Calculated properties

Crystal & Symmetry & Method & Isotropic aggregate V$_S$ [km/s] & Elastic Debye temperature θ$_D$ [K] \\
\hline
ordered Zn₀.₂₅Cd₀.₇₅S₀.₂₅Se₀.₂₅Te₀.₅ & Pm & SevenNet-l3i5 (machine-learned potential) & 1.666 & 178.9 \\
Mg$_2$CdZnS$_4$ & Cm, No. 8 & DFT (PBEsol) & 2.459 & 293.1 \\
Mg$_3$Ta$_2$TiOs$_6$ & Cmmm, No. 65 & hybrid DFT (HSE06) & 2.672 & 358.6 \\
BeCdSnPbAs$_4$ & I-4, No. 82 & MACE-MPA-0 (machine-learned potential) & 1.835 & 205.9 \\
La4N2SSe2 & C2/m & DFT (PBEsol) & 2.186 & 253.7 \\
HfZr3Pd4Cu4In4 & P-43m & PET-MAD-S 1.6 (machine-learned potential) & 2.243 & 291.0 \\
IrNiPd4 & Amm2 & PET-OMat-S (machine-learned potential) & 1.947 & 268.2 \\
Al$_2$B$_6$P$_2$Sb$_5$As & Cm, No. 8 & PET-MAD-S 1.6 (machine-learned potential) & 3.477 & 436.1 \\
Hf4Pt4ZnCd3 & P-1 & PET-OMat-S (machine-learned potential) & 1.849 & 233.4 \\
Ca2MgHg3O6 & C2/m & revPBE0 & 1.871 & 246.7 \\
Sr$_3$PtAl$_2$InSn$_2$ & Amm2, No. 38 & MACE-MPA-0 (machine-learned potential) & 2.035 & 226.1 \\
Cs$_2$Al$_2$P$_2$S & C2/m, No. 12 & DFT (PBEsol) & 2.369 & 259.9 \\